DFT results

At the PBEsol level, Co2AgCu (R3m) shows an elastic modulus C12 of 133.9 GPa, an elastic modulus C13 of 100.7 GPa, an elastic modulus C33 of 288.2 GPa, an elastic modulus C44 of 49.66 GPa, a highest spin moment of any atom of 1.697 Bohr magnetons and a Poisson's ratio (Voigt–Reuss–Hill average) of 0.328.

According to PBEsol, VRuIrGa (F-43m) has an elastic modulus C12 of 232.7 GPa, an elastic modulus C44 of 111.5 GPa, a highest spin moment of any atom of 0.916 Bohr magnetons, a Poisson's ratio (Voigt–Reuss–Hill average) of 0.365, a longitudinal wave velocity of the polycrystalline aggregate of 5.353 km/s and a vt (polycrystal) of 2.465 km/s.